DFT results

| Compound | Functional | Valence-band edge of ZrO2 above that of B6As [eV] | Conduction-band edge of ZrO2 above that of B6As [eV] |
|---|---|---|---|
| cubic ZrO2 (110)/rhombohedral B6As (10-11) interface, lattice match 3 | r2SCAN+rVV10 with HSE06 band edges | -2.05 | -0.448 |